{"compound": "Rh7B3", "space_group": "P63mc, No. 186", "method": "rev-vdW-DF2", "d_min(B-B) [Å]": 3.234, "shortest boron-rhodium distance [Å]": 2.089, "d_min(Rh-Rh) [Å]": 2.668}
{"compound": "alpha-B6O", "method": "rev-vdW-DF2", "d_min(B-B) [Å]": 1.690, "shortest boron-oxygen distance [Å]": 1.493, "d_min(O-O) [Å]": 2.978}
{"compound": "Ta3B2", "space_group": "P4/mbm, No. 127", "method": "rev-vdW-DF2", "d_min(B-B) [Å]": 1.893, "shortest boron-tantalum distance [Å]": 2.451, "d_min(Ta-Ta) [Å]": 2.808}
{"compound": "Pt2B", "space_group": "P63/mmc", "method": "rev-vdW-DF2", "d_min(B-B) [Å]": 2.932, "shortest boron-platinum distance [Å]": 2.193, "d_min(Pt-Pt) [Å]": 2.788}
{"compound": "Nb3B4", "space_group": "Immm, No. 71", "method": "rev-vdW-DF2", "d_min(B-B) [Å]": 1.809, "shortest boron-niobium distance [Å]": 2.374, "d_min(Nb-Nb) [Å]": 2.921}